With SCAN, we obtain for titanium carbide (space group No. 187) (with the lattice vectors of MoC) (remark: doubtful) a ⟨vF⟩ of 2.904 10⁵ m/s.